* As dangling bond with three Ga back bonds close to the interface of HfO₂ on (110) GaAs, 1.3 Å into the GaAs from interface 1, the upper (110) face of GaAs against HfO2, total charge 0, reaction: As• + H2 → As-H + H: HSE (remark: one path at one site in one model; the released atom ends up bonded, not free; an end point may not be fully relaxed; not checked against measurements) energy of the transition state relative to the neutral passivated site alone and a free H atom -0.60 eV, energy of the final state relative to the neutral passivated site alone and a free H atom -0.70 eV
* As dangling bond (backed by two Ga and one As) near the interface of Al2O3 on As-terminated GaAs(001), 1.6 Å into the GaAs from interface 2, the lower As-terminated (001) face of GaAs against Al2O3, total charge 0, reaction: As• + H2 → As-H + H: HSE (remark: one path at one site in one model; the bonds that change differ from those named; the released atom ends up bonded, not free; not checked against measurements) energy of the transition state relative to the neutral passivated site alone and a free H atom -1.82 eV, energy of the final state relative to the neutral passivated site alone and a free H atom -2.12 eV